- gas-phase ion-pair formation e⁻ + CF3CF=CHF → CHF=CF⁻ + CF3⁺ + e⁻, parent molecule: (Z)-1,2,3,3,3-pentafluoropropene: B2GP-PLYP-D3(BJ)//ωB97X-D3(BJ) (remark: not checked against measurements) thermodynamic threshold (T = 0 K) 11.71 eV
- gas-phase dissociative electron attachment e⁻ + Ti(OtBu)3 → Ti(OtBu)2 + OtBu⁻: B2GP-PLYP-D3(BJ)//ωB97X-D3(BJ) (remark: not checked against measurements) thermodynamic threshold (T = 0 K) 3.01 eV